Relaxed structures from a DFT study of the ligand transfer F* + TiBr4 → Br* + TiFBr3, which hands Br to a top Zr atom (originally bonded to 6 F) on β-ZrF4(100)

They can include metastable forms and reference structures, such as a clean host or a free molecule. Learned potentials proposed many of the starting structures, and made any amorphous part.

A slab (Br4F128TiZr32), relaxed in r2SCAN+rVV10 with the first 54 atoms held:
165
Lattice="12.5928 0 0 3.1541 12.1914 0 0 0 30" pbc="T T F"
F 8.293 0.229 6.013
F 3.203 1.425 6
F 3.574 6.325 6.014
F 11.076 7.521 6
F 10.513 4.226 6.604
F 6.764 6.041 6.618
F 5.794 10.322 6.604
F 14.638 12.137 6.617
F 1.495 4.386 6.896
F 9.369 10.482 6.896
F 5.878 0.895 7.079
F 13.751 6.991 7.079
F 4.005 3.724 7.285
F 11.879 9.819 7.285
Zr 4.113 1.719 7.613
Zr 2.83 5.574 7.57
Zr 11.987 7.815 7.613
Zr 10.704 11.67 7.57
F 10.845 2.102 8.087
F 6.126 8.197 8.088
F 8.74 5.354 8.188
F 4.021 11.45 8.188
F 11.486 5.972 8.32
F 6.767 12.068 8.32
F 4.787 5.819 8.4
F 12.66 11.915 8.4
Zr 11.532 0.152 8.48
Zr 10.416 4.125 8.471
Zr 6.812 6.248 8.48
Zr 5.697 10.221 8.471
F 7.436 0.999 9.049
F 2.662 2.151 9
F 2.717 7.094 9.049
F 10.536 8.247 9.001
F 0.376 1.393 9.327
F 5.309 2.244 9.284
F 8.855 3.015 9.265
F 12.305 3.808 9.312
F 6.688 4.335 9.289
F 8.249 7.488 9.327
F 13.182 8.34 9.285
F 4.135 9.111 9.265
F 7.586 9.904 9.312
F 14.561 10.431 9.289
F 2.225 4.56 9.396
F 10.1 10.656 9.396
F 10.72 0.757 10.428
Zr 7.088 2.545 10.386
Zr 1.327 2.974 10.4
F 10.132 5.055 10.414
F 6.001 6.853 10.428
Zr 2.369 8.641 10.386
Zr 9.201 9.069 10.4
F 5.413 11.15 10.414
F 6.21 0.951 11.432
F 14.066 7.047 11.429
F 9.711 7.287 11.45
F 1.832 1.191 11.456
F 8.639 1.641 11.486
F 3.088 3.352 11.495
F 8.032 4.052 11.459
F 13.393 4.643 11.542
F 3.914 7.732 11.5
F 10.965 9.442 11.49
F 3.308 10.144 11.476
F 8.665 10.739 11.539
F 12.283 2.456 11.564
F 5.624 3.482 11.553
F 7.57 8.548 11.566
F 13.492 9.567 11.551
Zr 9.381 5.391 12.343
F 12.21 0.088 12.373
Zr 10.606 1.464 12.361
F 10.291 3.487 12.384
F 7.489 6.186 12.359
Zr 5.886 7.557 12.369
F 5.578 9.575 12.358
Zr 4.663 11.481 12.351
F 12.962 11.782 12.744
F 5.084 5.687 12.767
F 11.386 5.683 12.789
F 6.662 11.777 12.787
F 4.602 1.788 13.128
F 10.566 11.282 13.125
Zr 8.684 12.088 13.144
Zr 4.298 3.812 13.173
F 2.687 5.181 13.159
Zr 13.403 5.996 13.153
F 12.461 7.885 13.17
Zr 12.177 9.917 13.175
F 2.19 7.405 13.905
F 1.48 0.644 13.979
F 6.909 1.26 13.963
F 9.294 1.783 13.968
F 2.65 2.826 14.036
F 13.074 4.046 14.023
F 8.613 4.332 14.015
F 9.369 6.749 13.968
F 4.612 7.9 14.015
F 10.509 8.957 14.016
F 14.097 9.759 14.047
F 8.354 10.168 14.047
F 11.792 1.865 14.075
F 6.225 3.642 14.065
F 7.102 7.956 14.066
F 3.983 10.391 14.059
F 4.873 0.234 15.076
Zr 0.953 2.321 15.128
Zr 7.826 2.714 15.116
F 4.165 4.55 15.113
F 12.814 6.285 15.111
Zr 8.853 8.42 15.124
Zr 3.083 8.811 15.132
F 12.028 10.684 15.122
F 9.593 3.187 16.081
F 3.407 6.922 16.111
F 12.764 0.71 16.248
F 8.27 0.927 16.21
F 2.595 1.45 16.229
F 6.096 2.223 16.22
F 1.863 3.887 16.243
F 10.523 7.579 16.164
F 8.13 6.817 16.279
F 13.951 8.319 16.252
F 9.722 9.987 16.282
F 15.238 10.442 16.316
F 4.73 8.988 16.422
F 7.371 9.135 16.402
F 12.162 3.088 16.453
F 7.39 4.261 16.504
Zr 4.509 1.14 17.019
Zr 3.307 5.095 17.04
F 11.414 5.373 17.084
Zr 12.366 7.211 17.059
Zr 11.208 11.214 17.078
F 6.862 11.426 17.058
F 5.354 5.652 17.172
F 4.109 3.175 17.318
F 13.249 11.672 17.333
F 6.229 0.001 17.417
F 11.953 9.273 17.365
F 14.059 6.036 17.489
F 4.591 11.232 17.744
Zr 10.641 3.578 17.92
Zr 7.264 5.764 17.885
Zr 6.059 9.736 17.945
Zr 15.217 11.864 17.886
F 11.286 1.546 18.204
F 9.207 5.282 18.221
F 6.641 7.661 18.345
F 9.041 2.782 18.62
F 4.228 1.072 18.875
F 3.465 5.078 18.91
F 12.064 7.177 18.91
F 14.827 10.132 18.891
F 11.245 11.254 18.953
F 4.644 9.286 19.321
F 7.321 10.089 19.294
F 11.672 3.973 19.448
F 6.8 5.044 19.551
Br 0.465 0.206 20.266
Br 2.489 7.394 20.554
Ti 3.055 9.644 20.729
Br 13.736 10.39 21.853
Br 4.664 9.667 22.423

A slab (Br4F128TiZr32), relaxed in r2SCAN+rVV10 with the first 54 atoms held:
165
Lattice="12.5928 0 0 3.1541 12.1914 0 0 0 30" pbc="T T F"
F 8.293 0.229 6.013
F 3.203 1.425 6
F 3.574 6.325 6.014
F 11.076 7.521 6
F 10.513 4.226 6.604
F 6.764 6.041 6.618
F 5.794 10.322 6.604
F 14.638 12.137 6.617
F 1.495 4.386 6.896
F 9.369 10.482 6.896
F 5.878 0.895 7.079
F 13.751 6.991 7.079
F 4.005 3.724 7.285
F 11.879 9.819 7.285
Zr 4.113 1.719 7.613
Zr 2.83 5.574 7.57
Zr 11.987 7.815 7.613
Zr 10.704 11.67 7.57
F 10.845 2.102 8.087
F 6.126 8.197 8.088
F 8.74 5.354 8.188
F 4.021 11.45 8.188
F 11.486 5.972 8.32
F 6.767 12.068 8.32
F 4.787 5.819 8.4
F 12.66 11.915 8.4
Zr 11.532 0.152 8.48
Zr 10.416 4.125 8.471
Zr 6.812 6.248 8.48
Zr 5.697 10.221 8.471
F 7.436 0.999 9.049
F 2.662 2.151 9
F 2.717 7.094 9.049
F 10.536 8.247 9.001
F 0.376 1.393 9.327
F 5.309 2.244 9.284
F 8.855 3.015 9.265
F 12.305 3.808 9.312
F 6.688 4.335 9.289
F 8.249 7.488 9.327
F 13.182 8.34 9.285
F 4.135 9.111 9.265
F 7.586 9.904 9.312
F 14.561 10.431 9.289
F 2.225 4.56 9.396
F 10.1 10.656 9.396
F 10.72 0.757 10.428
Zr 7.088 2.545 10.386
Zr 1.327 2.974 10.4
F 10.132 5.055 10.414
F 6.001 6.853 10.428
Zr 2.369 8.641 10.386
Zr 9.201 9.069 10.4
F 5.413 11.15 10.414
F 6.209 0.95 11.431
F 14.068 7.048 11.43
F 9.711 7.287 11.45
F 1.831 1.191 11.456
F 8.639 1.641 11.486
F 3.089 3.35 11.494
F 8.032 4.052 11.459
F 13.392 4.643 11.54
F 3.915 7.733 11.5
F 10.964 9.443 11.492
F 13.492 9.568 11.55
F 3.308 10.144 11.476
F 8.665 10.739 11.538
F 12.282 2.456 11.564
F 5.625 3.481 11.554
F 7.57 8.548 11.566
Zr 9.381 5.391 12.343
F 12.21 0.087 12.374
Zr 10.606 1.464 12.361
F 10.291 3.487 12.385
F 7.489 6.187 12.358
Zr 5.886 7.557 12.369
F 5.578 9.575 12.358
Zr 4.663 11.481 12.351
F 12.961 11.782 12.745
F 5.085 5.688 12.766
F 11.386 5.683 12.789
F 6.662 11.776 12.787
F 4.601 1.788 13.128
F 10.565 11.281 13.13
Zr 8.684 12.088 13.143
Zr 4.297 3.813 13.174
F 2.687 5.181 13.152
Zr 13.403 5.996 13.153
F 12.463 7.885 13.168
Zr 12.177 9.916 13.175
F 2.19 7.398 13.914
F 1.481 0.646 13.978
F 6.91 1.265 13.957
F 9.296 1.783 13.969
F 2.651 2.828 14.038
F 13.076 4.047 14.023
F 8.61 4.332 14.014
F 9.369 6.749 13.968
F 4.61 7.9 14.015
F 10.512 8.955 14.018
F 14.101 9.756 14.045
F 8.354 10.165 14.044
F 11.793 1.865 14.075
F 6.221 3.644 14.069
F 7.1 7.955 14.066
F 3.984 10.392 14.059
F 4.877 0.232 15.076
Zr 0.953 2.321 15.128
Zr 7.825 2.715 15.116
F 4.16 4.561 15.112
F 12.807 6.287 15.11
Zr 8.852 8.421 15.123
Zr 3.084 8.811 15.133
F 12.033 10.682 15.122
F 9.59 3.186 16.084
F 3.412 6.93 16.124
F 12.766 0.71 16.249
F 8.27 0.925 16.208
F 2.595 1.448 16.226
F 6.098 2.219 16.22
F 1.862 3.886 16.245
F 10.517 7.58 16.17
F 8.126 6.815 16.276
F 13.948 8.321 16.251
F 9.723 9.99 16.277
F 15.24 10.443 16.316
F 12.159 3.089 16.45
F 4.736 8.997 16.419
F 7.376 9.136 16.404
F 7.387 4.26 16.505
Zr 4.508 1.139 17.018
Zr 3.305 5.095 17.041
F 11.414 5.374 17.085
Zr 12.364 7.213 17.059
Zr 11.208 11.214 17.078
F 6.859 11.426 17.053
F 5.35 5.648 17.183
F 4.112 3.174 17.309
F 13.25 11.67 17.335
F 6.227 0 17.42
F 11.95 9.274 17.367
F 14.058 6.037 17.485
F 4.592 11.237 17.755
Zr 10.641 3.578 17.921
Zr 7.264 5.764 17.885
Zr 6.061 9.738 17.946
Zr 15.217 11.864 17.888
F 11.286 1.546 18.2
F 9.207 5.282 18.218
F 6.64 7.662 18.343
F 9.044 2.783 18.626
F 4.221 1.073 18.872
F 3.452 5.059 18.911
F 12.069 7.177 18.91
F 14.831 10.126 18.886
F 11.245 11.255 18.953
F 4.651 9.291 19.328
F 7.332 10.091 19.287
F 11.676 3.971 19.447
F 6.807 5.052 19.556
Br 0.443 0.204 20.275
Br 2.504 7.384 20.547
Ti 3.05 9.639 20.728
Br 13.718 10.365 21.842
Br 4.649 9.672 22.431

A slab (Br4F128TiZr32), relaxed in r2SCAN+rVV10 with the first 54 atoms held:
165
Lattice="12.5928 0 0 3.1541 12.1914 0 0 0 30" pbc="T T F"
F 8.293 0.229 6.013
F 3.203 1.425 6
F 3.574 6.325 6.014
F 11.076 7.521 6
F 10.513 4.226 6.604
F 6.764 6.041 6.618
F 5.794 10.322 6.604
F 14.638 12.137 6.617
F 1.495 4.386 6.896
F 9.369 10.482 6.896
F 5.878 0.895 7.079
F 13.751 6.991 7.079
F 4.005 3.724 7.285
F 11.879 9.819 7.285
Zr 4.113 1.719 7.613
Zr 2.83 5.574 7.57
Zr 11.987 7.815 7.613
Zr 10.704 11.67 7.57
F 10.845 2.102 8.087
F 6.126 8.197 8.088
F 8.74 5.354 8.188
F 4.021 11.45 8.188
F 11.486 5.972 8.32
F 6.767 12.068 8.32
F 4.787 5.819 8.4
F 12.66 11.915 8.4
Zr 11.532 0.152 8.48
Zr 10.416 4.125 8.471
Zr 6.812 6.248 8.48
Zr 5.697 10.221 8.471
F 7.436 0.999 9.049
F 2.662 2.151 9
F 2.717 7.094 9.049
F 10.536 8.247 9.001
F 0.376 1.393 9.327
F 5.309 2.244 9.284
F 8.855 3.015 9.265
F 12.305 3.808 9.312
F 6.688 4.335 9.289
F 8.249 7.488 9.327
F 13.182 8.34 9.285
F 4.135 9.111 9.265
F 7.586 9.904 9.312
F 14.561 10.431 9.289
F 2.225 4.56 9.396
F 10.1 10.656 9.396
F 10.72 0.757 10.428
Zr 7.088 2.545 10.386
Zr 1.327 2.974 10.4
F 10.132 5.055 10.414
F 6.001 6.853 10.428
Zr 2.369 8.641 10.386
Zr 9.201 9.069 10.4
F 5.413 11.15 10.414
F 1.832 1.195 11.446
F 14.08 7.043 11.426
F 9.7 7.285 11.45
F 6.223 0.964 11.472
F 8.645 1.646 11.486
F 3.092 3.348 11.5
F 8.028 4.054 11.457
F 13.398 4.644 11.537
F 3.918 7.738 11.487
F 10.962 9.428 11.496
F 3.308 10.155 11.457
F 8.665 10.744 11.54
F 12.281 2.462 11.569
F 5.622 3.48 11.553
F 7.561 8.558 11.56
F 13.497 9.568 11.558
Zr 9.378 5.384 12.347
Zr 4.66 11.491 12.343
F 12.208 0.1 12.368
Zr 10.605 1.462 12.368
F 10.288 3.482 12.397
F 7.493 6.193 12.364
Zr 5.887 7.564 12.364
F 5.571 9.587 12.379
F 12.96 11.778 12.743
F 5.099 5.684 12.76
F 11.389 5.68 12.772
F 6.662 11.782 12.773
Zr 13.406 5.998 13.142
F 12.47 7.882 13.138
F 10.559 11.258 13.115
F 4.619 1.786 13.171
Zr 4.312 3.817 13.177
F 2.694 5.184 13.154
Zr 12.169 9.913 13.178
Zr 8.672 12.07 13.173
F 2.183 7.387 13.934
F 1.493 0.673 13.964
F 9.277 1.763 13.975
F 2.665 2.851 14.032
F 13.068 4.052 14.016
F 8.605 4.317 14.021
F 9.38 6.742 13.962
F 4.58 7.896 13.969
F 8.377 10.135 14.042
F 3.897 10.435 14.01
F 6.901 1.182 14.06
F 11.793 1.863 14.098
F 6.243 3.602 14.066
F 7.087 7.971 14.066
F 10.549 8.926 14.071
F 14.077 9.757 14.071
F 4.789 0.164 15.103
Zr 0.978 2.353 15.123
Zr 7.822 2.692 15.143
F 4.213 4.598 15.111
F 12.768 6.295 15.089
Zr 8.845 8.386 15.139
Zr 3.095 8.828 15.116
F 12.025 10.727 15.12
F 9.627 3.187 16.055
F 4.847 9.269 16.121
F 0.261 0.66 16.236
F 2.597 1.503 16.22
F 6.061 2.179 16.229
F 1.902 3.958 16.2
F 8.036 6.762 16.184
F 3.506 7.022 16.156
F 10.466 7.505 16.227
F 13.944 8.317 16.228
F 8.304 0.937 16.301
F 9.75 9.94 16.27
F 15.226 10.403 16.424
F 12.222 3.043 16.5
F 7.41 4.205 16.537
F 7.423 9.164 16.458
Zr 12.374 7.199 17.037
Zr 4.47 1.102 17.054
Zr 3.364 5.144 17.051
F 11.505 5.324 17.1
Zr 11.194 11.191 17.075
F 5.422 5.709 17.213
F 4.09 3.195 17.341
F 6.616 11.481 17.253
F 9.333 12.104 17.344
F 14.109 6.077 17.442
F 11.931 9.238 17.351
F 13.261 11.501 17.408
Zr 15.217 11.913 17.85
Zr 10.623 3.582 17.904
Zr 7.338 5.732 17.922
F 11.052 1.506 18.048
Zr 5.983 9.511 17.961
F 9.305 5.354 18.178
F 4.305 10.807 18.249
F 7.143 7.66 18.468
F 4.654 8.252 18.527
F 8.962 2.915 18.608
F 4.477 1.151 18.928
F 3.47 5.195 18.921
F 12.157 7.159 18.903
F 11.178 11.223 18.951
Br 1.186 1.399 19.347
F 11.613 3.866 19.488
F 6.847 4.964 19.559
F 6.722 10.105 19.589
F 14.806 11.574 19.76
Ti 12.497 0.573 21.371
Br 10.309 1.254 21.741
Br 3.605 10.723 22.334
Br 1.069 2.037 22.749

A slab (Br4F128TiZr32), relaxed in r2SCAN+rVV10 with the first 54 atoms held:
165
Lattice="12.5928 0 0 3.1541 12.1914 0 0 0 30" pbc="T T F"
F 8.293 0.229 6.013
F 3.203 1.425 6
F 3.574 6.325 6.014
F 11.076 7.521 6
F 10.513 4.226 6.604
F 6.764 6.041 6.618
F 5.794 10.322 6.604
F 14.638 12.137 6.617
F 1.495 4.386 6.896
F 9.369 10.482 6.896
F 5.878 0.895 7.079
F 13.751 6.991 7.079
F 4.005 3.724 7.285
F 11.879 9.819 7.285
Zr 4.113 1.719 7.613
Zr 2.83 5.574 7.57
Zr 11.987 7.815 7.613
Zr 10.704 11.67 7.57
F 10.845 2.102 8.087
F 6.126 8.197 8.088
F 8.74 5.354 8.188
F 4.021 11.45 8.188
F 11.486 5.972 8.32
F 6.767 12.068 8.32
F 4.787 5.819 8.4
F 12.66 11.915 8.4
Zr 11.532 0.152 8.48
Zr 10.416 4.125 8.471
Zr 6.812 6.248 8.48
Zr 5.697 10.221 8.471
F 7.436 0.999 9.049
F 2.662 2.151 9
F 2.717 7.094 9.049
F 10.536 8.247 9.001
F 0.376 1.393 9.327
F 5.309 2.244 9.284
F 8.855 3.015 9.265
F 12.305 3.808 9.312
F 6.688 4.335 9.289
F 8.249 7.488 9.327
F 13.182 8.34 9.285
F 4.135 9.111 9.265
F 7.586 9.904 9.312
F 14.561 10.431 9.289
F 2.225 4.56 9.396
F 10.1 10.656 9.396
F 10.72 0.757 10.428
Zr 7.088 2.545 10.386
Zr 1.327 2.974 10.4
F 10.132 5.055 10.414
F 6.001 6.853 10.428
Zr 2.369 8.641 10.386
Zr 9.201 9.069 10.4
F 5.413 11.15 10.414
F 6.196 0.956 11.435
F 1.836 1.202 11.457
F 8.636 1.641 11.506
F 3.102 3.353 11.481
F 5.621 3.477 11.547
F 8.031 4.046 11.476
F 13.405 4.652 11.54
F 14.075 7.065 11.456
F 9.713 7.284 11.451
F 3.924 7.73 11.48
F 10.974 9.437 11.47
F 3.317 10.137 11.459
F 8.662 10.735 11.535
F 12.279 2.464 11.558
F 7.575 8.544 11.577
F 13.497 9.582 11.553
F 12.215 0.088 12.327
Zr 9.388 5.391 12.347
Zr 4.663 11.484 12.338
Zr 10.611 1.462 12.365
F 10.295 3.486 12.385
F 7.498 6.185 12.366
Zr 5.887 7.56 12.371
F 5.589 9.583 12.375
F 5.104 5.683 12.76
F 11.391 5.686 12.787
F 6.666 11.794 12.767
F 12.961 11.795 12.778
F 2.707 5.206 13.131
F 10.556 11.274 13.104
F 4.613 1.794 13.178
Zr 4.296 3.821 13.162
Zr 13.408 5.997 13.174
F 12.465 7.884 13.181
Zr 12.168 9.907 13.16
Zr 8.676 12.076 13.15
F 6.929 1.263 13.933
F 1.492 0.636 13.98
F 9.334 1.826 14.024
F 11.832 1.819 14.05
F 2.634 2.853 13.988
F 6.236 3.652 14.036
F 13.095 4.065 14.004
F 9.371 6.733 13.976
F 2.164 7.379 13.994
F 4.565 7.89 13.959
F 10.48 8.936 13.975
F 8.331 10.135 14.036
F 3.918 10.424 13.997
F 8.659 4.32 14.06
F 7.082 7.923 14.109
F 14.089 9.761 14.067
F 4.911 0.175 15.091
Zr 0.985 2.319 15.118
Zr 7.79 2.716 15.093
F 4.163 4.572 15.116
F 12.767 6.287 15.146
Zr 8.854 8.405 15.136
Zr 3.11 8.854 15.139
F 11.981 10.643 15.084
F 2.685 1.501 16.138
F 4.9 9.214 16.104
F 8.233 0.927 16.185
F 6.062 2.203 16.196
F 12.019 3.192 16.189
F 3.471 7.021 16.18
F 10.574 7.577 16.157
F 9.439 3.156 16.344
F 1.852 3.885 16.266
F 8.227 6.751 16.309
F 13.953 8.4 16.276
F 9.743 9.966 16.25
F 0.303 0.833 16.395
F 7.284 4.29 16.414
F 2.777 10.45 16.415
F 7.437 9.109 16.49
Zr 4.499 1.109 17.041
Zr 11.221 11.223 17.037
Zr 3.325 5.129 17.056
Zr 12.413 7.286 17.069
F 6.713 11.471 17.127
F 13.276 11.536 17.071
F 5.375 5.75 17.202
F 11.428 5.426 17.273
F 4.107 3.208 17.368
F 14.078 6.07 17.436
F 11.904 9.293 17.434
F 9.361 12.133 17.382
F 10.803 1.511 17.807
Zr 10.814 3.566 17.843
Zr 7.276 5.713 17.89
Zr 5.968 9.618 17.952
Zr 15.127 11.883 17.974
F 4.469 11.12 18.187
F 9.157 4.879 18.264
F 7 7.599 18.473
F 12.713 3.475 18.643
F 4.566 8.505 18.612
F 4.416 1.107 18.913
F 3.454 5.234 18.92
F 12.216 7.24 18.937
F 11.358 11.499 18.89
F 12.675 1.035 19.324
F 6.757 4.81 19.454
F 6.928 10.114 19.495
F 10.587 3.122 19.751
Br 14.368 10.338 19.772
Ti 12.684 2.753 20.573
Br 2.372 2.459 20.864
Br 12.48 4.927 21.431
Br 11.701 1.458 22.247

A slab (BrF127Zr32), relaxed in r2SCAN+rVV10 with the first 54 atoms held:
160
Lattice="12.5928 0 0 3.1541 12.1914 0 0 0 30" pbc="T T F"
F 8.293 0.229 6.014
F 3.203 1.425 6
F 3.574 6.325 6.014
F 11.076 7.521 6
F 10.513 4.226 6.604
F 6.764 6.041 6.618
F 5.794 10.322 6.604
F 14.638 12.137 6.618
F 1.495 4.386 6.896
F 9.369 10.482 6.896
F 5.878 0.895 7.079
F 13.751 6.991 7.079
F 4.005 3.724 7.285
F 11.879 9.819 7.285
Zr 4.113 1.719 7.613
Zr 2.83 5.574 7.57
Zr 11.987 7.815 7.613
Zr 10.704 11.67 7.57
F 10.845 2.102 8.087
F 6.126 8.197 8.088
F 8.74 5.354 8.188
F 4.021 11.45 8.188
F 11.486 5.972 8.32
F 6.767 12.068 8.32
F 4.787 5.819 8.4
F 12.66 11.915 8.4
Zr 11.532 0.152 8.48
Zr 10.416 4.125 8.471
Zr 6.812 6.248 8.48
Zr 5.697 10.221 8.471
F 7.436 0.999 9.049
F 2.662 2.151 9
F 2.717 7.094 9.049
F 10.536 8.247 9.001
F 0.376 1.393 9.327
F 5.309 2.244 9.284
F 8.855 3.015 9.265
F 12.305 3.808 9.312
F 6.688 4.335 9.289
F 8.249 7.488 9.327
F 13.182 8.34 9.285
F 4.135 9.111 9.265
F 7.586 9.904 9.312
F 14.561 10.431 9.289
F 2.225 4.56 9.396
F 10.1 10.656 9.396
F 10.72 0.757 10.428
Zr 7.088 2.545 10.386
Zr 1.327 2.974 10.4
F 10.132 5.055 10.414
F 6.001 6.853 10.428
Zr 2.369 8.641 10.386
Zr 9.201 9.069 10.4
F 5.413 11.15 10.414
F 6.209 0.948 11.432
F 1.829 1.195 11.44
F 8.638 1.646 11.503
F 12.275 2.461 11.548
F 3.089 3.344 11.5
F 5.618 3.48 11.54
F 8.027 4.052 11.474
F 14.078 7.056 11.452
F 9.713 7.284 11.454
F 3.921 7.741 11.482
F 10.971 9.44 11.477
F 3.306 10.156 11.458
F 8.667 10.731 11.541
F 13.4 4.641 11.557
F 7.574 8.546 11.578
F 13.495 9.575 11.55
Zr 9.387 5.391 12.348
Zr 4.661 11.485 12.334
F 12.209 0.102 12.38
Zr 10.608 1.467 12.366
F 10.288 3.489 12.377
F 7.497 6.187 12.377
Zr 5.888 7.561 12.374
F 5.579 9.582 12.371
F 5.094 5.684 12.739
F 11.394 5.678 12.799
F 6.667 11.78 12.754
F 12.952 11.793 12.759
F 4.612 1.791 13.135
F 2.7 5.187 13.142
F 10.554 11.269 13.128
Zr 4.303 3.821 13.164
Zr 13.413 5.999 13.177
F 12.471 7.885 13.177
Zr 12.174 9.91 13.165
Zr 8.672 12.076 13.151
F 1.528 0.676 13.939
F 6.914 1.257 13.937
F 9.322 1.81 14.013
F 11.817 1.929 14.046
F 6.235 3.649 14.031
F 9.376 6.733 13.982
F 2.175 7.376 13.986
F 4.572 7.892 13.96
F 10.489 8.933 13.985
F 3.932 10.449 14.014
F 2.693 2.841 14.07
F 13.109 4.061 14.06
F 8.655 4.315 14.057
F 7.092 7.931 14.112
F 14.108 9.768 14.05
F 8.338 10.144 14.057
F 4.847 0.202 15.074
Zr 0.993 2.293 15.126
Zr 7.786 2.707 15.095
F 4.196 4.628 15.101
F 12.761 6.292 15.134
Zr 8.862 8.406 15.142
Zr 3.113 8.867 15.144
F 12.016 10.636 15.096
F 12.686 0.683 16.088
F 4.917 9.224 16.091
F 8.224 0.933 16.184
F 2.57 1.443 16.25
F 6.048 2.193 16.184
F 1.881 3.905 16.246
F 3.467 7.042 16.188
F 10.569 7.584 16.171
F 13.929 8.369 16.233
F 9.469 3.135 16.302
F 8.238 6.729 16.317
F 9.772 9.97 16.257
F 7.296 4.266 16.429
F 12.193 3.073 16.509
F 7.457 9.087 16.506
F 2.735 10.368 16.489
Zr 3.335 5.14 17.03
Zr 4.48 1.098 17.052
Zr 12.407 7.275 17.054
Zr 11.252 11.231 17.053
F 13.286 11.663 17.102
F 11.431 5.383 17.155
F 5.389 5.779 17.172
F 6.746 11.444 17.152
F 4.105 3.206 17.306
F 14.074 6.063 17.443
F 11.956 9.296 17.445
F 9.365 12.145 17.375
Zr 10.781 3.591 17.875
Zr 7.261 5.709 17.89
Zr 15.219 11.976 17.944
Zr 5.977 9.577 17.96
F 10.668 1.614 18.188
F 4.481 11.018 18.17
F 9.126 4.812 18.307
F 7.058 7.583 18.507
F 0.51 1.25 18.614
F 4.604 8.401 18.579
F 4.387 1.149 18.919
F 3.485 5.211 18.894
F 12.142 7.165 18.913
F 11.326 11.451 18.914
F 6.724 4.784 19.435
F 6.905 10.085 19.519
F 11.45 3.881 19.599
Br 14.432 10.8 19.995
